interface of Ga0.4375Al0.5625N with Ga0.25Al0.75N on Ga0.4375Al0.5625N(0001) | HSE06 + SOC (remark: this method failed a lab check: barrier for holes) | ΔEv (first layer relative to the second layer): 0.0818 eV
interface of Zn0.1875Mg0.8125Se0.625Te0.375 with GaSb on GaSb(110) | HSE06 + SOC | ΔEv (first layer relative to the second layer): -1.77 eV | calculated energy gap of the first layer: 2.62 eV | calculated energy gap of the second layer: 0.593 eV
interface of β-In0.25Al0.75GaO3 with β-Ga2O3 on β-In0.25Al0.75GaO3(001) | a dielectric-dependent hybrid + SOC (remark: this method failed a lab check: barrier for holes) | ΔEv (first layer relative to the second layer): -0.0292 eV
interface of ZnO with Mg0.375Cd0.125Zn0.5O on ZnO(10−10) | HSE06 + SOC (remark: this method failed a lab check: barrier for holes) | ΔEv (first layer relative to the second layer): 0.363 eV
AlN/Al0.9375Ga0.0625N on AlN(10−10) | HSE06 + SOC (remark: this method failed a lab check: barrier for holes) | ΔEv (first layer relative to the second layer): -0.0503 eV
interface of β-AlGaO3 with β-Ga1.25Al0.75O3 on β-Ga2O3(001) | a dielectric-dependent hybrid + SOC (remark: this method failed a lab check: barrier for holes) | ΔEv (first layer relative to the second layer): -0.0694 eV
interface of Ge with MgS on MgS0.6875Se0.3125(110) | HSE06 + SOC | ΔEv (first layer relative to the second layer): 3.26 eV | calculated energy gap of the first layer: 0.429 eV | calculated energy gap of the second layer: 4.34 eV
interface of ZnSe with Ga0.75Al0.25As on Ge(110) | HSE06 + SOC | ΔEv (first layer relative to the second layer): -0.821 eV | calculated energy gap of the first layer: 2.32 eV | calculated energy gap of the second layer: 1.63 eV
Al0.625Ga0.375N/Al0.75Ga0.25N on AlN(10−10) | HSE06 + SOC (remark: this method failed a lab check: barrier for holes) | ΔEv (first layer relative to the second layer): 0.129 eV
interface of Sn0.125Ge0.875 with Ge on Ge0.96875Sn0.03125(001) | HSE06 + SOC | ΔEv (first layer relative to the second layer): 0.202 eV | calculated energy gap of the second layer: 0.665 eV
interface of CdTe0.25S0.75 with In0.5Al0.1875Ga0.3125As0.5625P0.4375 on InP(110) | HSE06 + SOC | ΔEv (first layer relative to the second layer): -0.450 eV | calculated energy gap of the first layer: 1.38 eV | calculated energy gap of the second layer: 1.15 eV
interface of AlSb with Zn0.8125Hg0.1875Te on AlSb(110) | HSE06 + SOC | ΔEv (first layer relative to the second layer): 0.211 eV | calculated energy gap of the first layer: 1.54 eV | calculated energy gap of the second layer: 1.44 eV